Simulation summary

solid Fe2(CO)6(S2), molecular crystal, space group P-1, 2 formula units per primitive cell | rev-vdW-DF2 | average Fe–C bond length: 1.768 angstrom | average Fe–S bond length: 2.237 angstrom | mean bridged Fe-Fe distance: 2.549 Å | smallest intermolecular S–O separation: 2.91 angstrom | shortest S···S contact between neighboring molecules: 3.62 angstrom | smallest intermolecular O–C separation: 3.13 angstrom